ωB97M-V//ωB97X-D3(BJ) predicts that the F-loss channel forming TiF₃(CO)⁻ in DEA to gaseous TiF₄(CO) (remark: not checked against measurements) has a thermochemical threshold energy at 0 K of 3.61 eV.
B2GP-PLYP-D3(BJ)//ωB97X-D3(BJ) predicts that the reaction SiHFI(g) + e⁻ → SiHF⁺(g) + I(g) + 2e⁻ (remark: not checked against measurements) has a thermochemical threshold energy at 0 K of 11.28 eV.
ωB97M-V//ωB97X-D3(BJ) predicts that the reaction BOI(g) + e⁻ → BO(g) + I⁻(g) (remark: not checked against measurements) has a thermochemical threshold energy at 0 K of 0.71 eV.
B2GP-PLYP-D3(BJ)//ωB97X-D3(BJ) predicts that the reaction RhOF₂(g) + e⁻ → RhOF(g) + F⁻(g) (remark: not checked against measurements) has a thermochemical threshold energy at 0 K of 0.15 eV.
r2SCAN-D4//ωB97X-D3(BJ) predicts that the electron-induced loss of a singly charged chlorine cation from gas-phase TiHCl₃ leaving neutral TiHCl₂ and 2 free electrons (remark: not checked against measurements) has a thermochemical threshold energy at 0 K of 17.49 eV.
B2GP-PLYP-D3(BJ)//ωB97X-D3(BJ) gives the gas-phase dissociative ionization e⁻ + Hguan → CH3CHNC(N(CH3)2)NHCH(CH3)2⁺ + CH3 + 2 e⁻ (parent molecule: N,N'-diisopropyl-N'',N''-dimethylguanidine) (remark: this method's mean absolute error is over its lab check's limit) a thermochemical threshold energy at 0 K of 7.72 eV.
ωB97M-V//ωB97X-D3(BJ) gives the gas-phase dissociative ionization e⁻ + OsCp → Os + Cp⁺ + 2 e⁻ (remark: not checked against measurements; unsure, as CCSD(T) disagrees; a structure keeps a stray imaginary mode) a thermochemical threshold energy at 0 K of 11.37 eV.
CCSD(T)//ωB97X-D3(BJ) predicts that the dissociative (e,2e) ionization of gas-phase Zn(SiH₃) to SiH₃⁺ and neutral Zn (remark: not checked against measurements) has a thermochemical threshold energy at 0 K of 8.66 eV.
ωB97M-V//ωB97X-D3(BJ) gives the formation of the AsF⁺/F⁻ ion pair in electron collisions with free AsF₂ molecules (remark: not checked against measurements) a thermochemical threshold energy at 0 K of 10.48 eV.
r2SCAN-D4//ωB97X-D3(BJ) gives the gas-phase dissociative ionization e⁻ + SeHMe → SeMe + H⁺ + 2 e⁻ (remark: not checked against measurements) a thermochemical threshold energy at 0 K of 16.73 eV.
r2SCAN-D4//ωB97X-D3(BJ) gives the gas-phase dissociative ionization e⁻ + Ru(dmpd)2 → Ru(dmpd)⁺ + dmpd + 2 e⁻ (dmpd: 2,4-dimethylpentadienyl) (remark: not checked against measurements) a thermochemical threshold energy at 0 K of 10.12 eV.
CCSD(T)//ωB97X-D3(BJ) gives the gas-phase dissociative ionization e⁻ + Ta(OMe)2 → Ta(OMe) + OCH3⁺ (rearranged) + 2 e⁻ (remark: not checked against measurements; a ground state's spin is unsure; spin-contaminated) a thermochemical threshold energy at 0 K of 12.61 eV.
CCSD(T)//ωB97X-D3(BJ) gives the gas-phase dissociative ionization e⁻ + i-C4H10 → iPr⁺ + CH3 + 2 e⁻ (parent molecule: isobutane) a thermochemical threshold energy at 0 K of 11.12 eV.
CCSD(T)//ωB97X-D3(BJ) gives the fragmentation of an isolated Rh(CO)(NO) molecule into Rh(CO)⁻ and NO upon electron attachment (remark: not checked against measurements; some of this molecule's thresholds have a large triples correction) a thermochemical threshold energy at 0 K of 1.05 eV.
B2GP-PLYP-D3(BJ)//ωB97X-D3(BJ) gives the electron-induced loss of a singly charged chlorine cation from gas-phase ZrF₂Cl₂ leaving neutral ZrF₂Cl and 2 free electrons (remark: not checked against measurements) a thermochemical threshold energy at 0 K of 17.91 eV.
PBE0-D3(BJ)//ωB97X-D3(BJ) predicts that the gas-phase dissociative ionization e⁻ + MeCp → C6H6 (SMILES CC1=CC=C[C]1) + H⁺ + 2 e⁻ (parent molecule: methylcyclopentadienyl radical) (remark: not checked against measurements) has a thermochemical threshold energy at 0 K of 18.37 eV.